Relaxed structures from a DFT study of interstitial H near the interface of amorphous Al2O3 on SnO(001)

They can include metastable forms and reference structures, such as a clean host or a free molecule. Learned potentials proposed many of the starting structures, and made any amorphous part.

A periodic cell (Al50HO123Sn48, charge -1), relaxed in r2SCAN+rVV10:
222
Lattice="10.7281 0 0 0 10.7281 0 0 0 28.4067" pbc="T T T"
Sn 7.15 7.438 1.648
Sn 1.739 2.011 1.722
Sn 7.074 2.031 1.675
Sn 4.503 4.644 1.675
Sn 9.929 4.747 1.651
Sn 9.715 10.136 1.665
Sn 1.826 7.417 1.849
Sn 4.305 10.016 1.879
O 8.52 3.424 2.735
O 5.66 0.649 2.824
O 3.212 6.007 2.842
O 5.895 6.013 2.772
O 8.582 6.112 2.763
O 0.364 8.782 2.796
O 0.306 0.723 2.859
O 8.333 0.758 2.903
O 3.156 3.321 2.883
O 5.835 3.331 2.932
O 0.465 3.404 2.913
O 0.548 6.093 2.902
O 5.731 8.689 2.866
O 8.418 8.796 2.883
O 2.968 0.646 2.975
O 3.046 8.669 3.124
Sn 7.223 4.729 3.946
Sn 9.757 2.082 3.998
Sn 1.837 4.676 4.041
Sn 9.805 7.431 3.985
Sn 7.07 10.095 4.024
Sn 4.432 2.012 4.06
Sn 4.524 7.293 4.059
Sn 1.613 10.089 4.093
Sn 1.761 1.898 6.533
Sn 7.121 2.019 6.517
Sn 4.524 4.599 6.523
Sn 9.885 4.642 6.513
Sn 1.808 7.257 6.506
Sn 7.176 7.383 6.51
Sn 4.405 9.977 6.516
Sn 9.759 10.013 6.513
O 5.73 0.645 7.574
O 8.413 0.681 7.641
O 3.162 3.212 7.627
O 3.193 5.896 7.649
O 5.88 6.006 7.607
O 8.563 6.043 7.596
O 0.405 8.613 7.569
O 3.046 0.528 7.692
O 0.373 0.562 7.665
O 0.463 3.244 7.679
O 8.52 3.359 7.661
O 0.526 5.925 7.68
O 3.098 8.576 7.684
O 5.776 8.695 7.662
O 8.458 8.724 7.731
O 5.843 3.326 7.758
Sn 4.452 1.914 8.829
Sn 9.804 1.948 8.819
Sn 1.84 4.569 8.817
Sn 7.207 4.704 8.812
Sn 4.49 7.283 8.804
Sn 9.862 7.32 8.804
Sn 1.722 9.919 8.807
Sn 7.086 10.059 8.817
Sn 1.798 1.726 11.284
Sn 9.838 4.491 11.333
Sn 4.641 4.561 11.341
Sn 1.9 7.077 11.297
Sn 7.149 7.356 11.293
Sn 9.734 9.928 11.308
Sn 7.127 2.011 11.437
Sn 4.468 9.897 11.376
O 5.762 6.134 12.23
O 8.657 6.096 12.152
O 3.2 3.031 12.341
O 0.44 8.415 12.311
O 0.386 0.384 12.412
O 0.521 3.051 12.444
O 3.056 0.375 12.521
O 8.418 0.608 12.461
O 5.745 0.664 12.465
O 0.546 5.726 12.479
O 3.189 5.711 12.469
O 3.149 8.419 12.485
O 8.587 3.288 12.644
O 5.851 8.75 12.578
O 5.813 3.338 12.726
O 8.536 8.696 12.684
Sn 9.86 7.179 13.35
Sn 1.913 4.335 13.528
Sn 4.573 7.168 13.643
Sn 1.731 9.772 13.602
Sn 4.417 1.842 13.7
Sn 9.887 1.806 13.681
Sn 7.12 10.069 13.719
Sn 7.222 4.1 14.165
H 7.227 2.347 14.782
O 10.464 4.548 15.619
Al 10.398 6.513 15.849
O 1.507 6.245 16.03
O 3.1 8.792 16.435
Al 1.393 4.506 16.467
O 0.114 8.187 16.657
O 8.96 6.062 16.928
Al 1.887 7.702 16.92
O 2.619 3.51 17.078
Al 9.553 4.392 17.118
O 8.909 0.052 17.308
O 0.59 1.62 17.315
O 8.66 2.977 17.598
O 5.843 4.055 17.645
Al 9.889 9.293 17.619
Al 3.884 9.787 17.581
Al 2.211 2.015 17.82
O 3.405 0.704 17.907
Al 9.719 1.527 17.87
O 0.315 4.699 18.044
O 8.328 8.546 17.965
O 5.67 9.41 17.974
Al 7.35 10.221 18.163
Al 6.98 2.978 18.356
Al 8.378 6.854 18.381
O 4.398 6.677 18.484
O 1.752 7.099 18.637
O 6.717 1.239 18.692
O 6.781 6.643 18.931
Al 5.752 5.151 19.002
Al 5.551 7.909 18.968
O 3.091 9.311 19.115
O 0 9.433 19.196
Al 0.515 5.909 19.344
O 9.607 1.239 19.596
O 9.475 6.183 19.586
O 2.215 1.942 19.688
Al 3.245 6.157 19.675
Al 3.032 0.277 19.815
O 7.089 4.077 19.795
Al 1.595 8.577 19.913
O 7.692 10.123 19.959
O 1.9 5.019 20.202
O 4.578 5.139 20.423
Al 9.552 10.09 20.432
Al 6.441 0.783 20.458
O 4.577 0.583 20.654
O 5.692 8.402 20.701
Al 2.108 3.31 20.808
O 0.557 7.282 20.769
O 3.006 7.349 21.027
Al 9.997 2.032 21.068
O 1.893 9.998 21.082
O 8.954 8.475 21.297
O 6.256 2.297 21.424
Al 9.432 6.688 21.355
Al 7.24 9.007 21.523
O 0.586 3.058 21.606
Al 7.256 3.888 21.562
O 10.066 0.407 21.828
O 3.572 3.167 21.807
O 8.859 3.154 21.823
O 7.877 5.806 21.891
Al 4.464 7.923 21.901
Al 4.634 1.792 21.967
Al 1.498 6.426 22.062
O 6.868 10.68 22.1
Al 4.351 4.844 22.214
O 10.591 5.591 22.351
O 4.998 6.495 22.724
Al 2.099 9.481 22.738
Al 10.117 3.909 22.925
O 2.64 5.286 22.898
O 6.024 4.322 23.008
O 3.861 9.214 22.96
Al 6.741 6.343 23.137
O 6.924 8.236 23.091
O 1.498 7.845 23.223
Al 10.51 0.573 23.538
Al 7.398 0.601 23.613
O 4.396 1.073 23.557
O 1.371 10.612 23.843
O 10.495 2.291 23.932
O 7.3 2.26 24.121
O 8.961 10.67 24.126
O 9.122 4.397 24.342
Al 4.672 9.97 24.357
Al 2.663 4.817 24.627
Al 5.872 3.345 24.671
O 4.005 3.665 24.651
O 7.155 6.618 24.844
O 6.423 10.389 24.819
Al 1.453 7.439 24.931
Al 6.942 8.431 24.896
Al 3.743 1.821 25.099
O 1.079 4.29 25.196
O 5.143 8.392 25.245
Al 8.398 2.973 25.423
O 2.894 6.429 25.407
O 10.676 6.713 25.458
Al 0.494 2.532 25.578
O 3.612 10.605 25.639
O 2.103 1.827 25.701
Al 10.094 5.019 25.701
O 1.439 8.9 25.814
Al 1.694 10.717 25.82
O 5.306 2.026 25.887
O 6.991 4.013 25.898
Al 9.106 10.586 25.916
O 10.702 0.579 25.979
O 8.477 8.849 26.023
Al 7.071 5.697 26.346
Al 4.326 7.198 26.294
Al 6.331 0.731 26.424
O 8.034 1.176 26.416
O 9.86 3.313 26.451
Al 9.597 7.54 26.672
O 8.777 5.962 26.858
O 5.549 6.206 26.984
O 3.436 8.229 27.432
Al 3.896 9.985 27.413
Al 1.61 8.669 27.61
O 5.547 10.481 27.578
O 2.136 10.392 27.691
O 10.682 8.141 27.882

A periodic cell (Al50HO123Sn48, charge -1), relaxed in r2SCAN+rVV10:
222
Lattice="10.7281 0 0 0 10.7281 0 0 0 28.4067" pbc="T T T"
Sn 7.096 1.913 1.688
Sn 1.762 2.029 1.725
Sn 4.532 4.597 1.685
Sn 9.949 4.705 1.656
Sn 7.155 7.321 1.662
Sn 9.709 10.096 1.673
Sn 1.828 7.441 1.851
Sn 4.307 9.974 1.883
O 8.552 3.317 2.694
O 0.317 0.74 2.824
O 5.917 5.904 2.834
O 3.23 6.026 2.799
O 8.599 6.004 2.811
O 5.718 8.582 2.824
O 0.357 8.798 2.824
O 5.673 0.541 2.876
O 5.863 3.221 2.915
O 3.187 3.336 2.915
O 0.495 3.421 2.94
O 0.563 6.112 2.894
O 8.413 8.69 2.857
O 2.98 0.662 2.965
O 8.342 0.654 2.962
O 3.037 8.683 3.149
Sn 9.778 2.042 4
Sn 7.253 4.607 3.959
Sn 1.862 4.698 4.043
Sn 9.814 7.386 3.995
Sn 7.07 9.977 4.037
Sn 4.447 1.968 4.072
Sn 4.525 7.249 4.06
Sn 1.616 10.108 4.095
Sn 7.138 1.833 6.529
Sn 1.78 1.953 6.537
Sn 4.566 4.556 6.524
Sn 9.925 4.595 6.514
Sn 7.189 7.205 6.522
Sn 1.822 7.321 6.516
Sn 4.397 9.931 6.533
Sn 9.753 9.96 6.532
O 0.364 0.618 7.616
O 8.566 3.191 7.558
O 3.232 5.952 7.591
O 5.769 8.533 7.58
O 0.401 8.661 7.626
O 5.729 0.484 7.675
O 8.401 0.513 7.747
O 3.048 0.591 7.68
O 5.876 3.167 7.694
O 0.509 3.302 7.727
O 3.195 3.269 7.657
O 5.923 5.844 7.702
O 8.597 5.879 7.673
O 0.556 5.981 7.666
O 3.088 8.635 7.743
O 8.459 8.556 7.687
Sn 4.463 1.877 8.838
Sn 9.821 1.906 8.814
Sn 7.253 4.512 8.817
Sn 1.883 4.633 8.813
Sn 4.505 7.237 8.812
Sn 9.875 7.265 8.82
Sn 7.077 9.864 8.835
Sn 1.718 9.982 8.828
Sn 1.8 1.83 11.271
Sn 9.934 4.414 11.26
Sn 4.681 4.519 11.304
Sn 7.121 7.145 11.309
Sn 1.945 7.311 11.315
Sn 9.691 9.863 11.347
Sn 7.147 1.694 11.415
Sn 4.448 9.841 11.43
O 0.352 0.548 12.341
O 3.256 3.232 12.314
O 5.653 8.317 12.263
O 8.6 3.026 12.37
O 0.645 5.916 12.373
O 3.323 5.926 12.365
O 8.538 8.314 12.375
O 0.412 8.594 12.422
O 3.016 0.583 12.526
O 5.905 3.073 12.525
O 0.564 3.217 12.478
O 8.688 5.662 12.463
O 6.02 5.719 12.574
O 5.694 0.39 12.667
O 8.434 0.368 12.661
O 3.066 8.628 12.658
Sn 9.896 7.133 13.328
Sn 1.989 4.533 13.486
Sn 9.9 1.833 13.655
Sn 4.421 1.888 13.693
Sn 7.313 4.368 13.677
Sn 4.591 7.178 13.676
Sn 1.684 9.986 13.664
Sn 7.083 10.363 14.144
H 7.08 1.392 14.749
O 10.483 4.567 15.604
Al 10.396 6.538 15.847
O 1.501 6.27 16.058
O 3.08 8.814 16.423
Al 1.372 4.54 16.495
O 0.098 8.21 16.656
O 8.939 6.07 16.901
Al 1.872 7.731 16.935
O 2.587 3.505 17.047
Al 9.527 4.394 17.073
O 8.878 0.061 17.298
O 0.559 1.617 17.317
O 8.628 2.988 17.573
Al 9.864 9.307 17.618
Al 3.86 9.801 17.579
O 5.787 4.052 17.663
Al 2.181 2.019 17.807
O 3.387 0.719 17.901
Al 9.685 1.54 17.864
O 0.276 4.709 18.04
O 8.306 8.555 17.965
O 5.644 9.421 17.976
Al 7.324 10.228 18.164
Al 6.95 2.989 18.347
Al 8.353 6.857 18.361
O 4.364 6.696 18.485
O 1.721 7.117 18.644
O 6.694 1.248 18.688
O 6.755 6.648 18.911
Al 5.726 5.156 19.008
Al 5.529 7.915 18.964
O 3.053 9.327 19.106
O 10.699 9.448 19.197
Al 0.485 5.92 19.341
O 9.569 1.255 19.59
O 9.447 6.202 19.578
O 2.189 1.955 19.678
Al 3.219 6.174 19.679
Al 3.005 0.291 19.81
O 7.074 4.088 19.79
Al 1.563 8.592 19.916
O 7.664 10.131 19.957
O 1.875 5.028 20.189
O 4.554 5.158 20.427
Al 9.523 10.1 20.432
Al 6.415 0.796 20.454
O 4.551 0.594 20.65
O 5.668 8.406 20.698
Al 2.082 3.321 20.801
O 0.528 7.294 20.772
O 2.978 7.363 21.031
Al 9.968 2.046 21.06
O 1.869 10.011 21.082
Al 9.405 6.702 21.349
O 8.927 8.489 21.299
O 6.23 2.31 21.419
Al 7.213 9.018 21.522
O 0.56 3.07 21.597
Al 7.232 3.9 21.557
O 10.041 0.421 21.821
O 3.546 3.179 21.801
O 8.833 3.165 21.823
O 7.85 5.819 21.886
Al 4.44 7.933 21.902
Al 4.609 1.804 21.963
Al 1.469 6.441 22.066
O 6.843 10.693 22.097
Al 4.325 4.855 22.217
O 10.563 5.602 22.347
O 4.97 6.505 22.73
Al 2.076 9.494 22.738
Al 10.092 3.92 22.922
O 2.611 5.297 22.895
O 6 4.334 23.005
O 3.838 9.226 22.958
Al 6.715 6.354 23.136
O 6.897 8.248 23.089
O 1.472 7.859 23.225
Al 10.487 0.586 23.53
Al 7.375 0.613 23.61
O 4.371 1.085 23.554
O 1.345 10.624 23.843
O 10.475 2.303 23.929
O 7.276 2.271 24.117
O 8.939 10.683 24.123
O 9.098 4.407 24.34
Al 4.65 9.982 24.354
O 3.981 3.677 24.646
Al 2.637 4.829 24.625
Al 5.848 3.357 24.668
O 7.134 6.63 24.842
O 6.401 10.401 24.816
Al 1.428 7.453 24.933
Al 6.919 8.442 24.894
Al 3.719 1.832 25.096
O 1.055 4.301 25.196
O 5.12 8.404 25.242
Al 8.373 2.984 25.42
O 2.87 6.441 25.403
O 10.652 6.724 25.455
Al 0.47 2.542 25.577
O 3.588 10.615 25.636
O 2.08 1.838 25.701
Al 10.07 5.029 25.699
Al 1.67 0.002 25.821
O 1.411 8.914 25.817
O 5.282 2.038 25.884
O 6.967 4.024 25.895
Al 9.084 10.599 25.913
O 10.679 0.592 25.983
O 8.456 8.861 26.022
Al 7.048 5.708 26.344
Al 4.303 7.208 26.288
Al 6.308 0.743 26.421
O 8.01 1.188 26.411
O 9.835 3.324 26.449
Al 9.575 7.549 26.671
O 8.755 5.971 26.854
O 5.523 6.215 26.976
O 3.413 8.239 27.425
Al 3.873 9.993 27.407
Al 1.588 8.679 27.614
O 5.524 10.49 27.573
O 2.117 10.403 27.694
O 10.663 8.142 27.884

A periodic cell (Al50HO123Sn48, charge -1), relaxed in r2SCAN+rVV10:
222
Lattice="10.7281 0 0 0 10.7281 0 0 0 28.4067" pbc="T T T"
Sn 1.669 2.027 1.72
Sn 7.007 1.972 1.682
Sn 4.48 4.632 1.679
Sn 9.898 4.721 1.653
Sn 7.155 7.379 1.656
Sn 9.679 10.11 1.672
Sn 1.829 7.439 1.848
Sn 4.277 10.005 1.879
O 8.46 3.363 2.692
O 3.22 6.032 2.837
O 5.903 5.963 2.79
O 8.586 6.051 2.806
O 5.726 8.645 2.827
O 0.363 8.793 2.803
O 5.599 0.604 2.887
O 0.241 0.734 2.862
O 2.905 0.663 2.94
O 8.269 0.695 2.907
O 3.094 3.341 2.869
O 5.772 3.283 2.937
O 0.554 6.103 2.875
O 8.417 8.734 2.89
O 0.402 3.415 2.952
O 3.044 8.69 3.144
Sn 9.688 2.061 3.999
Sn 1.808 4.694 4.039
Sn 7.199 4.665 3.952
Sn 9.812 7.404 3.993
Sn 7.036 10.031 4.034
Sn 4.358 2.002 4.064
Sn 4.525 7.284 4.059
Sn 1.582 10.106 4.093
Sn 1.659 1.939 6.532
Sn 7.018 1.919 6.53
Sn 4.514 4.588 6.533
Sn 9.865 4.616 6.51
Sn 1.843 7.309 6.518
Sn 7.201 7.287 6.534
Sn 4.364 9.956 6.54
Sn 9.717 9.981 6.529
O 2.944 0.571 7.641
O 3.078 3.263 7.595
O 8.442 3.267 7.56
O 0.558 5.962 7.639
O 3.239 5.951 7.647
O 0.419 8.644 7.591
O 5.792 8.612 7.616
O 0.266 0.6 7.676
O 5.628 0.564 7.692
O 8.305 0.581 7.658
O 0.383 3.281 7.745
O 5.925 5.918 7.663
O 8.6 5.952 7.67
O 8.477 8.626 7.746
O 5.761 3.241 7.772
O 3.115 8.62 7.759
Sn 4.331 1.906 8.836
Sn 9.704 1.93 8.817
Sn 1.822 4.617 8.812
Sn 7.2 4.587 8.826
Sn 4.522 7.269 8.831
Sn 9.894 7.288 8.816
Sn 1.68 9.965 8.828
Sn 7.047 9.959 8.841
Sn 1.664 1.807 11.275
Sn 9.906 4.401 11.294
Sn 2.035 7.209 11.344
Sn 7.191 7.234 11.338
Sn 9.698 9.934 11.324
Sn 4.572 4.458 11.368
Sn 6.925 1.818 11.493
Sn 4.364 9.96 11.489
O 2.961 3.278 12.08
O 2.785 0.39 12.333
O 0.499 8.516 12.333
O 8.408 3.153 12.413
O 0.698 5.823 12.401
O 8.727 5.838 12.385
O 8.231 0.439 12.497
O 0.157 0.49 12.502
O 3.386 5.865 12.496
O 6.06 5.87 12.507
O 5.885 8.549 12.492
O 0.357 3.131 12.592
O 8.576 8.5 12.588
O 3.201 8.52 12.679
O 5.59 0.465 12.797
O 5.726 3.235 12.805
Sn 10.01 7.154 13.335
Sn 1.954 4.376 13.511
Sn 1.667 9.942 13.646
Sn 9.689 1.834 13.701
Sn 7.279 4.549 13.706
Sn 4.619 7.176 13.735
Sn 7.087 9.851 13.759
Sn 4.853 1.889 14.275
H 6.585 1.78 14.941
O 10.51 4.559 15.599
Al 10.44 6.518 15.853
O 1.547 6.253 16.044
O 3.12 8.797 16.416
Al 1.416 4.518 16.476
O 0.135 8.187 16.66
O 8.972 6.06 16.894
Al 1.913 7.712 16.927
O 2.636 3.515 17.083
Al 9.561 4.384 17.071
O 8.919 0.048 17.295
O 0.594 1.632 17.294
O 8.661 2.977 17.566
O 5.822 4.039 17.638
Al 9.897 9.291 17.611
Al 3.893 9.791 17.57
Al 2.216 2.015 17.805
O 3.418 0.71 17.891
Al 9.723 1.53 17.85
O 0.311 4.703 18.028
O 8.335 8.542 17.951
O 5.676 9.41 17.963
Al 7.358 10.22 18.148
Al 6.983 2.976 18.331
Al 8.384 6.846 18.353
O 4.396 6.682 18.471
O 1.758 7.101 18.636
O 6.724 1.236 18.674
O 6.784 6.633 18.897
Al 5.752 5.143 18.988
Al 5.561 7.903 18.95
O 3.083 9.317 19.096
O 0.005 9.435 19.189
Al 0.516 5.908 19.332
O 9.611 1.244 19.578
O 9.477 6.188 19.568
O 2.215 1.938 19.674
Al 3.248 6.16 19.665
Al 3.033 0.277 19.804
O 7.097 4.074 19.773
Al 1.596 8.578 19.907
O 7.697 10.122 19.944
O 1.903 5.017 20.186
Al 6.445 0.784 20.441
O 4.582 5.142 20.411
Al 9.554 10.091 20.42
O 4.581 0.582 20.639
O 5.699 8.395 20.684
Al 2.111 3.308 20.793
O 0.558 7.282 20.761
O 3.009 7.352 21.017
Al 9.999 2.035 21.05
O 1.899 9.998 21.073
Al 9.435 6.69 21.339
O 8.957 8.477 21.287
O 6.26 2.298 21.406
Al 7.26 3.889 21.542
Al 7.243 9.007 21.509
O 0.589 3.059 21.591
O 10.069 0.41 21.812
O 3.576 3.167 21.79
O 8.862 3.155 21.808
O 7.879 5.807 21.873
Al 4.47 7.922 21.888
Al 4.639 1.792 21.951
Al 1.499 6.426 22.053
O 6.871 10.681 22.085
Al 4.354 4.843 22.202
O 10.592 5.59 22.338
O 5 6.494 22.713
Al 2.105 9.48 22.729
Al 10.12 3.908 22.911
O 2.642 5.285 22.884
O 3.868 9.214 22.947
O 6.028 4.321 22.992
Al 6.744 6.341 23.123
O 6.925 8.236 23.077
O 1.502 7.845 23.214
Al 10.513 0.575 23.522
O 4.401 1.074 23.543
Al 7.401 0.601 23.598
O 1.373 10.612 23.831
O 10.499 2.292 23.919
O 7.304 2.259 24.107
O 8.965 10.671 24.112
O 9.125 4.397 24.329
Al 4.678 9.969 24.344
O 4.009 3.665 24.636
Al 2.667 4.817 24.614
Al 5.876 3.345 24.656
O 7.159 6.617 24.83
O 6.428 10.389 24.806
Al 1.457 7.44 24.922
Al 6.945 8.43 24.883
Al 3.747 1.82 25.084
O 1.083 4.29 25.184
O 5.147 8.392 25.233
Al 8.4 2.974 25.409
O 2.898 6.429 25.395
O 10.68 6.713 25.446
Al 0.498 2.532 25.565
O 3.615 10.604 25.624
O 2.107 1.827 25.687
Al 10.097 5.019 25.688
O 1.441 8.902 25.804
Al 1.697 10.719 25.807
O 5.309 2.025 25.873
O 6.994 4.013 25.884
Al 9.109 10.587 25.902
O 10.704 0.581 25.968
O 8.481 8.849 26.01
Al 7.075 5.697 26.333
Al 4.33 7.198 26.282
Al 6.333 0.73 26.413
O 8.036 1.176 26.404
O 9.863 3.313 26.438
Al 9.602 7.54 26.661
O 8.781 5.962 26.843
O 5.553 6.207 26.971
O 3.438 8.23 27.419
Al 3.898 9.985 27.397
Al 1.613 8.672 27.602
O 5.549 10.476 27.564
O 2.141 10.396 27.679
O 10.687 8.137 27.872

A periodic cell (Al50HO123Sn48, charge -1), relaxed in r2SCAN+rVV10:
222
Lattice="10.7281 0 0 0 10.7281 0 0 0 28.4067" pbc="T T T"
Sn 10.007 4.739 1.644
Sn 7.151 7.378 1.649
Sn 1.87 2.029 1.715
Sn 7.197 1.969 1.672
Sn 4.583 4.621 1.676
Sn 9.754 10.126 1.658
Sn 1.827 7.439 1.85
Sn 4.346 9.996 1.876
O 8.654 3.374 2.727
O 5.76 0.586 2.8
O 0.411 0.742 2.789
O 3.233 6.024 2.782
O 5.922 5.955 2.832
O 8.605 6.061 2.75
O 8.411 8.747 2.837
O 0.355 8.801 2.823
O 3.291 3.338 2.927
O 5.966 3.27 2.896
O 0.6 3.424 2.887
O 0.566 6.116 2.918
O 5.721 8.628 2.857
O 3.071 0.666 3
O 8.434 0.713 2.96
O 3.036 8.682 3.126
Sn 7.306 4.668 3.946
Sn 9.884 2.067 3.985
Sn 1.918 4.697 4.035
Sn 9.809 7.415 3.98
Sn 7.117 10.042 4.02
Sn 4.556 1.988 4.06
Sn 4.528 7.269 4.057
Sn 1.658 10.113 4.087
Sn 1.927 1.94 6.51
Sn 7.285 1.927 6.511
Sn 4.618 4.59 6.515
Sn 9.972 4.629 6.504
Sn 1.798 7.295 6.494
Sn 7.165 7.295 6.516
Sn 4.465 9.961 6.505
Sn 9.805 9.993 6.506
O 0.506 0.599 7.551
O 5.87 0.563 7.552
O 0.637 3.287 7.638
O 3.211 5.936 7.572
O 8.573 5.96 7.598
O 0.382 8.64 7.606
O 5.754 8.616 7.649
O 3.19 0.574 7.708
O 8.545 0.603 7.742
O 3.329 3.251 7.673
O 6.01 3.257 7.659
O 8.695 3.274 7.651
O 5.894 5.937 7.699
O 0.535 5.968 7.694
O 3.08 8.616 7.663
O 8.437 8.646 7.675
Sn 4.613 1.899 8.816
Sn 9.984 1.929 8.795
Sn 1.933 4.616 8.8
Sn 7.299 4.605 8.813
Sn 4.475 7.27 8.8
Sn 9.852 7.298 8.803
Sn 1.778 9.965 8.785
Sn 7.135 9.975 8.819
Sn 2.029 1.79 11.252
Sn 10.044 4.399 11.284
Sn 4.686 4.523 11.312
Sn 1.808 7.211 11.289
Sn 7.074 7.234 11.325
Sn 9.886 9.998 11.279
Sn 7.38 1.849 11.402
Sn 4.452 9.927 11.394
O 0.73 0.357 12.107
O 0.862 3.251 12.195
O 3.186 5.844 12.346
O 8.545 5.857 12.295
O 5.961 0.532 12.431
O 0.277 8.505 12.384
O 3.497 3.158 12.471
O 6.122 3.226 12.486
O 0.503 5.854 12.459
O 5.862 5.904 12.528
O 2.999 8.547 12.508
O 5.687 8.595 12.53
O 8.629 0.433 12.639
O 8.804 3.208 12.593
O 8.338 8.474 12.566
O 3.295 0.52 12.668
Sn 9.786 7.155 13.343
Sn 2.002 4.41 13.49
Sn 1.731 9.981 13.613
Sn 4.716 1.869 13.712
Sn 7.337 4.543 13.672
Sn 4.41 7.189 13.664
Sn 7.128 9.888 13.691
Sn 9.579 1.819 14.062
H 7.839 1.987 14.735
O 10.407 4.534 15.612
Al 10.333 6.522 15.849
O 1.437 6.25 16.038
O 3.043 8.788 16.439
Al 1.326 4.51 16.46
O 0.053 8.197 16.656
O 8.899 6.059 16.925
Al 1.822 7.706 16.925
O 2.543 3.482 17.031
Al 9.491 4.389 17.111
O 8.846 0.058 17.315
O 0.52 1.601 17.352
O 8.6 2.981 17.615
Al 9.832 9.301 17.625
Al 3.825 9.783 17.585
O 5.759 4.048 17.679
Al 2.147 2.008 17.817
O 3.347 0.701 17.907
Al 9.649 1.529 17.901
O 0.255 4.701 18.039
O 8.273 8.547 17.967
O 5.612 9.409 17.98
Al 7.29 10.22 18.171
Al 6.916 2.982 18.369
Al 8.323 6.855 18.382
O 4.34 6.681 18.497
O 1.691 7.106 18.642
O 6.662 1.239 18.701
O 6.727 6.646 18.936
Al 5.697 5.154 19.023
Al 5.496 7.91 18.978
O 3.034 9.312 19.122
O 10.669 9.437 19.203
Al 0.46 5.908 19.343
O 9.532 1.236 19.622
O 9.422 6.187 19.588
O 2.168 1.948 19.689
Al 3.191 6.162 19.687
Al 2.98 0.28 19.818
O 7.042 4.082 19.808
Al 1.535 8.582 19.919
O 7.632 10.116 19.965
O 1.847 5.017 20.196
O 4.524 5.148 20.441
Al 9.495 10.091 20.444
Al 6.389 0.784 20.466
O 4.524 0.585 20.661
O 5.637 8.401 20.711
Al 2.057 3.312 20.812
O 0.503 7.284 20.776
O 2.95 7.351 21.039
Al 9.942 2.031 21.087
O 1.84 10.002 21.088
O 8.9 8.477 21.306
O 6.204 2.299 21.432
Al 9.381 6.691 21.359
Al 7.185 9.008 21.53
O 0.534 3.06 21.61
Al 7.206 3.89 21.573
O 10.02 0.405 21.841
O 3.519 3.17 21.814
O 8.807 3.156 21.838
O 7.827 5.81 21.899
Al 4.41 7.922 21.913
Al 4.582 1.795 21.973
Al 1.444 6.434 22.072
O 6.822 10.684 22.107
Al 4.298 4.847 22.229
O 10.539 5.594 22.357
O 4.945 6.497 22.741
Al 2.049 9.486 22.744
Al 10.068 3.913 22.934
O 2.584 5.29 22.904
O 5.975 4.326 23.016
O 3.81 9.217 22.967
Al 6.691 6.347 23.146
O 6.872 8.239 23.098
O 1.444 7.851 23.233
Al 7.352 0.605 23.619
Al 10.464 0.574 23.551
O 4.345 1.076 23.564
O 10.449 2.294 23.94
O 1.325 10.616 23.854
O 7.252 2.263 24.128
O 8.913 10.672 24.136
O 9.075 4.399 24.353
Al 4.624 9.974 24.362
Al 2.613 4.822 24.634
Al 5.825 3.35 24.678
O 3.956 3.67 24.655
O 6.376 10.394 24.824
O 7.112 6.622 24.852
Al 1.403 7.445 24.941
Al 6.895 8.435 24.903
Al 3.695 1.825 25.105
O 1.031 4.293 25.207
O 5.097 8.397 25.25
Al 8.35 2.975 25.431
O 2.845 6.434 25.412
O 10.627 6.716 25.466
Al 0.448 2.535 25.586
O 3.566 10.608 25.647
O 2.056 1.83 25.711
Al 10.047 5.021 25.713
O 1.391 8.904 25.826
Al 1.649 10.72 25.831
O 5.257 2.032 25.892
O 6.944 4.016 25.906
Al 9.059 10.589 25.925
O 10.655 0.581 25.988
O 8.43 8.853 26.034
Al 4.279 7.201 26.295
Al 6.285 0.737 26.424
O 7.988 1.181 26.419
Al 7.025 5.7 26.353
O 9.813 3.314 26.461
Al 9.55 7.542 26.682
O 8.73 5.963 26.867
O 5.499 6.207 26.983
O 3.394 8.233 27.435
Al 3.853 9.988 27.418
Al 1.567 8.669 27.623
O 5.505 10.488 27.581
O 2.094 10.394 27.704
O 10.638 8.138 27.892
